Computed values

CrCu3S4 in I-42m was studied in DFT-r2SCAN, where its reflectivity for light of wavelength 450 nm equals 43 %, its reflectivity for light of wavelength 550 nm equals 39 %, its reflectivity for light of wavelength 633 nm equals 30 % and its reflectivity for light of wavelength 650 nm equals 30 %.
PdAgF5 in Immm was studied in DFT-r2SCAN, where its reflectivity for light of wavelength 450 nm equals 38 %, its reflectivity for light of wavelength 550 nm equals 37 %, its reflectivity for light of wavelength 633 nm equals 33 % and its reflectivity for light of wavelength 650 nm equals 32 %.
Al3CuRh4 in Pmmm was studied in DFT-r2SCAN, where its reflectivity for light of wavelength 450 nm equals 50 %, its reflectivity for light of wavelength 550 nm equals 55 %, its reflectivity for light of wavelength 633 nm equals 55 % and its reflectivity for light of wavelength 650 nm equals 55 %.
Zn2Ir4FeHf in P4/mmm was studied in DFT-r2SCAN, where its reflectivity for light of wavelength 450 nm equals 54 %, its reflectivity for light of wavelength 550 nm equals 54 %, its reflectivity for light of wavelength 633 nm equals 54 % and its reflectivity for light of wavelength 650 nm equals 55 %.
Within DFT-r2SCAN, Ga3Ag5 in Pmm2 is found to have a reflectivity for light of wavelength 450 nm of 74 %, a reflectivity for light of wavelength 550 nm of 76 %, a reflectivity for light of wavelength 633 nm of 80 % and a reflectivity for light of wavelength 650 nm of 81 %.
Within r2SCAN+rVV10, La2IrBr in R-3m is found to have a reflectivity for light of wavelength 450 nm of 34 %, a reflectivity for light of wavelength 550 nm of 22 %, a reflectivity for light of wavelength 633 nm of 31 % and a reflectivity for light of wavelength 650 nm of 34 %.
LiPd2Sn in Fm-3m was studied in DFT-r2SCAN, where its reflectivity for light of wavelength 450 nm equals 35 %, its reflectivity for light of wavelength 550 nm equals 54 %, its reflectivity for light of wavelength 633 nm equals 73 % and its reflectivity for light of wavelength 650 nm equals 76 %.
Within DFT-r2SCAN, AlMgSr in Pnma is found to have a reflectivity for light of wavelength 450 nm of 58 %, a reflectivity for light of wavelength 550 nm of 58 %, a reflectivity for light of wavelength 633 nm of 65 % and a reflectivity for light of wavelength 650 nm of 65 %.
NiPd3Al4 in P4/mmm was studied in DFT-r2SCAN, where its reflectivity for light of wavelength 450 nm equals 35 %, its reflectivity for light of wavelength 550 nm equals 32 %, its reflectivity for light of wavelength 633 nm equals 61 % and its reflectivity for light of wavelength 650 nm equals 68 %.
Within DFT-r2SCAN, Ga2Au4CuLa in R-3m is found to have a reflectivity for light of wavelength 450 nm of 52 %, a reflectivity for light of wavelength 550 nm of 64 %, a reflectivity for light of wavelength 633 nm of 69 % and a reflectivity for light of wavelength 650 nm of 71 %.
InRh6U in P4/mmm was studied in DFT-r2SCAN, where its reflectivity for light of wavelength 450 nm equals 63 %, its reflectivity for light of wavelength 550 nm equals 63 %, its reflectivity for light of wavelength 633 nm equals 62 % and its reflectivity for light of wavelength 650 nm equals 62 %.
Pd2Ca2Sb in C2/c was studied in DFT-r2SCAN, where its reflectivity for light of wavelength 450 nm equals 46 %, its reflectivity for light of wavelength 550 nm equals 46 %, its reflectivity for light of wavelength 633 nm equals 49 % and its reflectivity for light of wavelength 650 nm equals 49 %.